[r2SCAN+D3(BJ)] hexagonal W3MoS8 (P-6m2, hexagonal) (remark: doubtful: it includes the strain energy of another functional's geometry): enthalpy of formation = -1.02 eV per atom
[SCAN] rhombohedral NiAl (R-3m, rhombohedral) (remark: doubtful: it includes the strain energy of another functional's geometry): enthalpy of formation = -0.48 eV per atom; vs expt.: NiAl (cubic, Pm-3m): formation enthalpy -118.4 kJ/mol (298 K)
[DFT-LDA] Sr2SnI6 (R-3m) (remark: doubtful: it includes the strain energy of another functional's geometry): enthalpy of formation = -1.78 eV per atom
[r2SCAN meta-GGA] orthorhombic BaCd3O4 (Cmmm, orthorhombic): enthalpy of formation = -1.56 eV per atom
[r2SCAN meta-GGA] monoclinic Sr2LuSbO6 (C2/m, monoclinic): enthalpy of formation = -3.00 eV per atom
[DFT-LDA] 1T-TiSe2 (P-3m1, trigonal) (remark: doubtful: it includes the strain energy of another functional's geometry): enthalpy of formation = -1.13 eV per atom
[GGA-PBEsol] orthorhombic Rb3Na6SbAs2O12 (I222, orthorhombic): enthalpy of formation = -1.71 eV per atom
[DFT-LDA] rhombohedral BaSrRhPb (R3m, rhombohedral) (remark: doubtful: it includes the strain energy of another functional's geometry): enthalpy of formation = -0.24 eV per atom
[GGA-PBEsol] orthorhombic BaHfSe3 (Amm2, orthorhombic): enthalpy of formation = -1.59 eV per atom
[r2SCAN+D3(BJ)] monoclinic InBiSb2S3Te3 (Pm, monoclinic): enthalpy of formation = -0.31 eV per atom
[DFT-LDA] MoRuIrO6 (P-3m1), P-3m1 order with 33% unlike pairs (remark: not the ground state; doubtful: it includes the strain energy of another functional's geometry): enthalpy of formation = -1.43 eV per atom
[GGA-PBEsol] triclinic C10H8Cl2AgI2N2 (P-1, triclinic) (remark: doubtful: it includes the strain energy of another functional's geometry): enthalpy of formation = -0.04 eV per atom
[r2SCAN meta-GGA] orthorhombic Sr2Sn2Bi (Cmmm, orthorhombic): enthalpy of formation = -0.70 eV per atom
[MS-PBEl] monoclinic Pt2Sn3 (P21/m, monoclinic) (remark: doubtful: it includes the strain energy of another functional's geometry): enthalpy of formation = -0.48 eV per atom
[r2SCAN+rVV10] tetragonal Ba5Mn5O13 (P4/m, tetragonal) (remark: doubtful: it includes the strain energy of another functional's geometry): enthalpy of formation = -2.63 eV per atom
[SCAN] monoclinic Fe2P2O7 (P21/c, monoclinic) (remark: doubtful: it includes the strain energy of another functional's geometry): enthalpy of formation = -2.15 eV per atom